monoclinic MgBe2Se3 [Cc] was studied in a fit to the RPA's screening (on r²SCAN's bands), where its screening parameter equals 1.22 Å⁻¹. monoclinic Cs8Zn3BeTi4O16 [Pm] was studied in a fit to the RPA's screening (on r²SCAN's bands), where its screening parameter equals 1.30 Å⁻¹. Within a fit to the RPA's screening (on r²SCAN's bands), tetragonal Zn2GeON2 [I-4m2] is found to have a screening parameter of 1.42 Å⁻¹. Within a fit to the RPA's screening (on r²SCAN's bands), Bi4Ti3O12 [I-43d] is found to have a screening parameter of 1.26 Å⁻¹. Within a fit to the RPA's screening (on r²SCAN's bands), monoclinic SrPtH4 [C2/c] is found to have a screening parameter of 1.28 Å⁻¹. cubic Sc2O3 [Ia-3] was studied in a fit to the RPA's screening (on r²SCAN's bands), where its screening parameter equals 1.44 Å⁻¹. tetragonal zinc germanium nitride (ZnGeN2) [P-4m2] was studied in a fit to the RPA's screening (on r²SCAN's bands), where its screening parameter equals 1.43 Å⁻¹. Within a fit to the RPA's screening (on r²SCAN's bands), tetragonal Cu2BeTiSe4 [P-42m] is found to have a screening parameter of 1.25 Å⁻¹.